DFT results

Crystal	Space group	System	Theory	Strain-induced change in total energy [meV atom⁻¹]	σ_uniaxial (tensile > 0) [GPa]
K2 Sn1 Sr1 Te4	I-42m	under uniaxial strain of +1.5% in the [100] direction	SevenNet-0+D3(BJ) (machine-learned potential)	0.600	0.377